Calculated properties

With r²SCAN+rVV10, we obtain for Zr<sub>2</sub>AsTe<sub>2</sub> in R-3m, no. 166 (element: As) a principal component of the electric field gradient at the arsenic nucleus of -1.42 10²¹ V/m², an arsenic quadrupole asymmetry parameter of 0.00, a C<sub>Q</sub>(⁷⁵As) of 10.7 MHz and a zero-field NQR frequency ν<sub>NQR</sub> of ⁷⁵As of 5.40 MHz.